Simulation summary

Within DFT-PBEsol, cubic RuLuNaH6 in F-43m is found to have a bulk modulus of 75 GPa.